Computed values

Q: What does HSE06 give for the HfTiMoNi(110) surface in F-43m (film 6.6 angstroms in thickness)?
A: The E_vac − E_F is 4.4 eV.

Q: What does r²SCAN+D3(BJ)-ATM give for substitutional iodine on the selenium site (I_Se) (next to 1 Nb and 2 Zr) in a sheet of Zr2NbSe6 (1 out of 18) (remark: doubtful)?
A: The E_vac − E_F is 5.0 eV.